First-principles data

When an O atom (bonded to 1 In and 2 Ga at 1.88 to 2.15 Å) in amorphous In-Ga-Zn oxide (In:Ga:Zn = 2:3:1) (defect-free, quenched sample 3) is calculated with LAK on r²SCAN geometries (remark: such values missed their lab check; a learned potential made the glass), the C_Q (e²qQ/h) of ¹⁷O is 5.39 MHz.
We ran r2SCAN meta-GGA on a Zn atom (bonded to 5 O; to 4 O without the defect; 3.97 Å from the defect) at interstitial H (charge -1; as H on metal; nearest metals Zn at 1.6 Å, Zn at 1.7 Å, Ga at 3.2 Å, Ga at 3.2 Å and Ga at 3.5 Å) in amorphous Ga-Zn oxide (Ga:Zn = 1:1) (remark: not checked against measurements; a learned potential made the glass; usually not the lowest form at this charge; includes a lasting rearrangement of the glass; without the cell's charged background, about 0.2 eV higher per unit of positive charge; with the core hole its sign may differ) and found that its Zn 1s binding energy shift in the initial-state approximation, relative to the Zn mean in the pristine film is -0.12 eV and its Zn 1s binding energy shift without final-state effects, relative to the same atom in the absence of the defect is 0.04 eV.
We ran r2SCAN meta-GGA on Ru substituting for Cu at the coincidence interface of Al-terminated θ-CuAl2(001) with O-terminated α-quartz SiO2(0001) (solute replacing Cu, d = 2.3 Å from the interface plane, solute density 1/1.08 nm⁻², coincidence cell 3:5, twist 15°, ε(SiO2) = 3.5%, -0.4%) (remark: not checked against measurements; an idealized interface, with no sites tried inside the SiO2; the partner has distorted) and found that its energy of the segregated solute minus that of the solute on a substitutional site in bulk CuAl2 is 0.13 eV.
We ran HSE06 hybrid DFT on the aluminum-boron pair (Al_Si–B_Si) in hafnon (HfSiO4) (charge -1, spin 1/2, about Cs symmetry, nucleus: Hf with 8 O at 2.07 to 2.31 Å, 2.31 Å from the atom with the most spin) (remark: the isotropic part lacks core polarization) and found that its ¹⁷⁷Hf A-tensor eigenvalue of smallest magnitude is -10.6 MHz, its intermediate-magnitude principal value of the ¹⁷⁷Hf hyperfine tensor is -10.8 MHz and its ¹⁷⁷Hf principal hyperfine coupling constant (largest in magnitude) is -12.6 MHz.
We ran HSE06 hybrid DFT on Tc on Si's site in 4H-SiC (P63mc) (4H polytype, charge +1, spin 1, on the quasi-cubic site of Si, about C3v symmetry, nucleus: C with 3 Si at 1.90 Å and 1 Tc at 1.99 Å, 1.99 Å from the atom with the most spin) and found that its principal ¹³C hyperfine coupling constant of smallest magnitude is -12.5 MHz, its middle principal component of the carbon-13 HFC tensor (ordered by magnitude) is -12.5 MHz, its ¹³C hyperfine principal value A_zz (largest in magnitude) is -15.9 MHz and its part of the ¹³C hyperfine constant a_iso due to core-electron spin polarization is -0.13 MHz.
When interstitial Ru in amorphous CaMgSi2O6 (q = +2, cell-to-cell mean) is calculated with HSE06 on r²SCAN geometries (remark: not checked against measurements; a learned potential made the glass; a lower path may be missing), the migration barrier over 10 Å from the lowest-energy site is 2.67 eV.
We ran r2SCAN meta-GGA on an O vacancy holding one H (charge 0; as H on metal; the missing O was bonded to 2 Ga and 1 Zn; nearest metals Zn at 1.7 Å, Ga at 1.9 Å, Ga at 1.9 Å, Ga at 3.1 Å and Zn at 3.3 Å) in amorphous oxide with a metal composition of In:Ga:Zn = 1:2:1 (remark: not checked against measurements; a learned potential made the glass; it may ionize in a larger cell; this form is never the stable one in HSE06) and found that its root-mean-square width of the entire electron spin resonance spectrum arising from indium, gallium and hydrogen hyperfine interactions is 90.6 mT, its square root of the second central moment of the full EPR spectrum due to In, Ga and H hyperfine interactions without the nucleus contributing most is 35.0 mT and its participation ratio (PR) of the spin density as a fraction of a roughly 170-atom cell is 0.045.
We ran RPBE on Re_4 cluster on the bare WC(0001) surface with W as the outermost layer (adsorbed without reacting with the surface) (remark: the same calculation in r2SCAN+rVV10 missed its lab check) and found that its energy change on going from the flat-lying to the heaped or upright form is 1.51 eV.
When the aqueous conversion of [FeBr(H2O)5]⁺ (octahedral, quintet) to [FeBr(H2O)4]⁺ (trigonal bipyramidal, quintet) (liquid water as the balancing species) is calculated with r²SCAN-D4/SMD//B3LYP-D4 with no outer waters (remark: not checked against measurements), the ΔG°(25 °C) is 8.2 kJ/mol.
When an O atom (bonded to 3 In; 1.57 Å from the defect) at interstitial H (charge +1; as a hydroxyl; nearest metals In at 2.6 Å, In at 2.7 Å, In at 2.8 Å, In at 2.9 Å and In at 3.0 Å) in amorphous indium zinc oxide with an atomic In:Zn ratio of 5:1 is calculated with LAK on r²SCAN geometries (remark: such values missed their lab check; a learned potential made the glass), the C_Q (e²qQ/h) of ¹⁷O is 2.98 MHz.
When a Ga atom (bonded to 4 O; 3.97 Å from the defect) at an O vacancy (charge 0; the missing O was bonded to 2 In and 1 Ga; nearest metals Ga at 1.6 Å, In at 1.7 Å, In at 2.7 Å, In at 2.9 Å and Ga at 3.4 Å) in amorphous indium gallium oxide with an atomic In:Ga ratio of 1:2 is calculated with r2SCAN meta-GGA (remark: not checked against measurements; a learned potential made the glass; with the core hole its sign may differ), the Ga 1s binding energy shift in the initial-state approximation, relative to the Ga mean in the pristine film is 0.30 eV and the Ga 1s binding energy shift without final-state effects, relative to the same atom in the absence of the defect is 0.12 eV.
We ran r²SCAN+rVV10 on rev-vdW-DF2 geometries on an ordered monolayer of the thiol C6H5F9S (R-SH → RS* + H*, R = 1H,1H,2H,2H-perfluorohexyl, H* on a surface anion) on clean GaN(10-10) surface (remark: this kind of calculation missed its lab check) and found that its grafting density σ with minimum energy per molecule (σ = 2.03, 2.43 or 3.04) is 2.03 molecules/nm².
When a Ga atom (neighbours O at 1.81, 1.83, 1.86 and 1.88 Å; nearest metal Ga at 2.82 Å) in amorphous indium gallium oxide with an atomic In:Ga ratio of 1:5 (no defects, quench #7) is calculated with LAK ΔSCF on r²SCAN geometries (remark: not checked against measurements; a learned potential made the glass), the Ga 2p core-level shift (CLS) from the mean Ga binding energy in the pristine film is 0.12 eV.
When fluorine transfer from adsorbed Al(CH3CH(CH2)CH3)F to the Al-terminated Ni2Al3(10-11) surface leaving adsorbed Al(CH3CH(CH2)CH3) is calculated with rev-vdW-DF2 (remark: this method puts whole depositions too far uphill), the energy change of the surface reaction, each species adsorbed on its own is -0.30 eV.
When the wet-etch step in which aqueous F⁻ breaks the Sn-O bond of the SnO2 cluster model Sn(OH)3-OSn(OH)3 (pathway with the entering group first bound to the metal, at 1 M etchant with 6 more explicit waters) is calculated with ωB97M-V/SMD//B3LYP-D4 (remark: this method missed its lab check; rough, as its top isn't a saddle; the metal has fewer neighbors than in many solids, so may react far more easily than its film; the metal may hold too few waters; ωB97M-V's barriers on metals are below measured ones; forms with a further bridge, which can be much lower, were left out), the gas-phase ΔE_el part of the activation Gibbs energy at 25 °C is 101.9 kJ/mol, the implicit solvation contribution to the free energy barrier at 25 °C is -45.2 kJ/mol, the ΔZPE‡ at 25 °C is -6.6 kJ/mol, the thermal correction to ΔH‡ at 25 °C (ZPE not included) is 2.1 kJ/mol and the −TΔS contribution to ΔG‡ at 25 °C is -6.2 kJ/mol.
When interstitial Ti in amorphous Al2O3 (q = +3, cell-to-cell mean) is calculated with r2SCAN meta-GGA (remark: not checked against measurements; a learned potential made the glass; a lower path may be missing), the migration barrier over 10 Å from the lowest-energy site is 4.20 eV.
We ran rev-vdW-DF2 on an ordered monolayer of the alcohol C18H38O (R-OH → RO* + ½ H2, R = octadecyl) on bare NiAl(110) (3.46 molecules per nm², 2 per cell) (remark: this kind of calculation missed its lab check; such changes were mostly too negative) and found that its overlayer-induced change in work function ΔW is -1.77 eV.
We ran optB88-vdW//rev-vdW-DF2 on the reaction Ir(Cp)* → Ir* + (Cp)* on Ir(111) precovered with 3.9 N per nm² (slab cell with a surface area of 1.03 nm²) (remark: the same calculation in rev-vdW-DF2 missed its lab check on clean surfaces' barriers; DFT didn't follow the whole path) and found that its energy barrier for the surface reaction from the adsorbed initial state is 1.69 eV, its reverse reaction barrier with respect to separately adsorbed products is 0.48 eV and its ΔE_TS relative to the clean surface (gas-phase reference for both) is 0.59 eV.
We ran r2SCAN meta-GGA on the recoil ejection of NH3 from the surface of aminated monoclinic HfO2(001), with 3.8 bridging NH2 and 3.8 bridging OH per nm², then modified (added HF: 5.7 per nm²) (1.06 nm² cell at 0 K, NH3 (no covalent bonds to the surface, N 0.73 Å under the highest atom) kicked as a whole along the outward normal) (remark: not checked against measurements) and found that its rigid separation energy of neutral NH3 from the surface (no atoms relaxed) is 0.70 eV.
When the elementary step SiH4(ads) + Cl(ads) → SiH3(ads) + HCl(ads) on tetragonal MoSi2(112) (Si termination) precovered with 4.8 Cl nm⁻² (slab cell with a surface area of 1.24 nm²) is calculated with r²SCAN+rVV10//rev-vdW-DF2 (remark: not checked against measurements; the surface itself rearranges; the layer rearranges into a higher form than its reference, and a lower one may exist), the energy change of the surface reaction, each species adsorbed on its own is 0.63 eV.
We ran harmonic transition-state theory on rev-vdW-DF2 on Rh–F bond scission in RhF* to give Rh* and F* on Zn-modified Rh(111) (11.9 Zn adatoms per nm²) (slab cell with a surface area of 1.01 nm²) (remark: this method missed its lab check on clean surfaces' barriers; the surface itself rearranges; the layer rearranges into a higher form than its reference, and a lower one may exist) and found that its log10 k_b (s⁻¹ per site, unit coverages) at 300 °C is 10.1.
When V_N near the Si2N2O/Si(001) interface (d = 1.4 Å from interface 1 into a-Si2N2O, local coordination 3 × Si) is calculated with HSE06 hybrid DFT (remark: one site in one model; one charge is only metastable; this method missed its lab check), the +1/0 trap level above the silicon valence band edge is 1.77 eV, the E_c − E(+1/0), Si is -0.65 eV, the (+1/0) charge transition level above the a-Si2N2O VBM is 3.33 eV and the trap depth below the conduction band of amorphous Si2N2O, +1/0 transition is 1.68 eV.
When gas-phase abstraction from IrH(PF3)4 by atomic chlorine to form Ir(PF3)4 and HCl is calculated with PBE0-D3(BJ)//ωB97X-D3(BJ) (remark: the same calculation in ωB97M-V missed its lab check on activation energies; strong spin-orbit coupling is left out), the activation enthalpy ΔH‡ at 298 K for the doublet pathway from isolated reactants is -55.4 kJ/mol.
We ran transition-state theory on PBEsol on an Nb adatom at a close-packed step edge on Nb(110) (remark: the same calculation in r2SCAN+rVV10 missed its lab check on barriers) and found that its on-terrace surface-diffusion hopping rate per path at 25 °C is 8.1e+07 s⁻¹, its on-terrace surface-diffusion hopping rate per path at 100 °C is 5.8e+08 s⁻¹, its on-terrace surface-diffusion hopping rate per path at 250 °C is 5.5e+09 s⁻¹ and its on-terrace surface-diffusion hopping rate per path at 400 °C is 1.9e+10 s⁻¹.
When the phosphorus interstitial (P_i) in AlTiN2 (I41/amd, no. 141) (P replaces N and the displaced N goes off-lattice (lowest-energy site), neighbours 3 Al/3 Ti/2 N) is calculated with r2SCAN meta-GGA, the q_Bader(P) is -1.92 e and the Bader atomic volume of phosphorus is 17.9 Å³.
When Cr on Pt's site in PtAl2 (Fm-3m) (rich limits set by the pure elements or spontaneous vacancies, ignoring other compounds) is calculated with optB86b-vdW on r²SCAN geometries (remark: not checked against measurements), the solution energy of Cr under Pt-rich conditions, relative to bulk Cr is 4.17 eV and the solution energy of Cr under Al-rich conditions, relative to bulk Cr is 1.52 eV.
We ran harmonic transition-state theory on rev-vdW-DF2 on the reaction Ni(Me-amd)2* → Ni(Me-amd)* + Me-amd* on Ni/Si-terminated NiSi(111) precovered with 5.2 Cl per nm² (1.54 nm² cell, Me-amd: N,N'-dimethylacetamidinate) (remark: this method missed its lab check on clean surfaces' barriers; the saddle has no imaginary mode on a rigid slab; the surface itself rearranges; the layer rearranges into a higher form than its reference, and a lower one may exist; the search may have missed a lower arrangement of the layer; may be too fast, as any rise to the separated fragments isn't counted) and found that its log10 of the reactive uptake coefficient at 300 °C, excluding site blocking by the layer is 0.0.
We ran HSE06 ΔSCF on r²SCAN geometries on an O atom (neighbours Zn at 1.93 Å (which has 4 O), Zn at 1.97 Å (4 O), Zn at 1.98 Å (4 O), In at 2.40 Å (5 O); 3.06 Å from the defect) at an O vacancy (charge 0; the missing O was bonded to 3 In and 1 Zn; nearest metals Zn at 1.7 Å, In at 2.0 Å, In at 2.2 Å, In at 2.8 Å and Zn at 3.0 Å) in amorphous In-Ga-Zn oxide (In:Ga:Zn = 5:1:3) (remark: not checked against measurements; a learned potential made the glass; it may ionize in a larger cell) and found that its O 1s core-level shift (CLS) from the mean O binding energy in the pristine film is -0.51 eV.
We ran binary-encounter-Bethe (BEB) theory on G0W0 levels//ωB97X-D3(BJ) on gaseous Ir(C5Me5)(cod) (name: (1,5-cyclooctadiene)(pentamethylcyclopentadienyl)iridium) (remark: not checked against measurements) and found that its total electron-impact ionization cross section at 50 eV is 56.7 Å², its total electron-impact ionization cross section at 70 eV is 58.9 Å², its total electron-impact ionization cross section at 100 eV is 56.5 Å², its total electron-impact ionization cross section at 200 eV is 44.1 Å², its total electron-impact ionization cross section at 500 eV is 25.5 Å² and its total electron-impact ionization cross section at 1000 eV is 15.4 Å².
We ran r²SCAN+rVV10 on the reaction Mg-O + HF → Mg-F + H-O of one molecule with one Mg-O bond in glassy MgAl2O4 (at a representative 2.2 Å Mg–O bond, with the attacked Mg coordinated by 5 O, and the leaving O by 2 Al and 2 Mg at 90°, 95° and 106° to that bond) (remark: this method missed its lab check on reaction energies; a learned potential made the glass; other bonds change too; the search is unsure in glasses with a metal; the molecule falls apart with no barrier) and found that its Δ_rE relative to the infinitely separated molecule and glass, negative if exoergic is -0.90 eV.
When CH3CH(CH3)OH* on Ru(0001) bearing 3.1 pre-adsorbed N,N′-dimethylacetamidinate (Me-amd) ligands per nm² (1.59 nm² cell, Me-amd: N,N'-dimethylacetamidinate) is calculated with optB88-vdW//rev-vdW-DF2 (remark: the same calculation in rev-vdW-DF2 missed its lab check on clean surfaces; the clean surface's cell may differ in width; it binds differently on the clean surface), the change in adsorption energy relative to the clean surface (positive = weaker binding) is 0.43 eV.
When an O atom (bonded to H and C, and to Ti of the surface; donating an H bond to F) of intact adsorbed acetylacetone (enol) on fluorinated anatase TiO2(101) slab with F densities of 5.2 nm⁻² (terminal) and 5.2 nm⁻² (bridging) (surface coverage 0.86 nm⁻²) is calculated with HSE06 ΔSCF on r²SCAN+rVV10 geometries (remark: its lab check passed, but had no case like this; a bond of the surface opens), the O 1s BE (vs. E_vac of the adsorbate-free surface, one-point calibration to experiment) is 540.66 eV and the E_B(O 1s) − E_B(substrate O 1s) is 3.13 eV.